1. Hf3NbCN2 (space group Imm2), (100) surface, 11.1 Å film: r²SCAN+SOC work function 3.09 eV
2. Cu7Al6 (space group R-3m, rhombohedral), (10-11) facet, 8.3 Å film: r2SCAN work function 4.63 eV